First-principles data

Compound, Symmetry, Method, Remark, E_form [eV atom⁻¹]
TiPtSi₂, "Pmn2₁, No. 31", PBE, doubtful: it includes the strain energy of another functional's geometry, -0.56
baddeleyite-type TaNO, -, MACE-MPA-0 (machine-learned potential), -, -2.05